Q: What does HSE06 give for the (1 1 0) tetragonal K2NiO2 surface [I4/mmm] (5.5 Å thick film)?
A: The mean nearest-neighbour distance is 2.085 Å, the vertical distance between the film's topmost and bottommost nuclei is 2.795 Å and the minimum interatomic distance is 1.692 Å.